Y8C2Se3S (C2/m) by PBEsol => density of states within about 0.4 eV of the Fermi energy 0.572 states/eV per atom, mixing energy relative to Y4CS2 and Y4CSe2 in the Cmmm structure 3.403 meV per atom
IrCo2NiAl4 (R-3m) by r2SCAN => density of states within about 0.4 eV of the Fermi energy 0.241 states/eV per atom, near-EF spin polarization 26.73 %, maximum local spin moment 0.886 μ_B
SrPd4Si2 (strontium palladium silicide) (P4_2/mnm), Va_{Pd} (q = 0), 28 atoms per supercell by HSE06 => density of states within about 0.4 eV of the Fermi energy 0.374 states/eV per atom
WMo2Cr intermetallic (P4mm), Ta_{W}, on 1 of 8 sublattice sites by WC => density of states within about 0.4 eV of the Fermi energy 0.654 states/eV per atom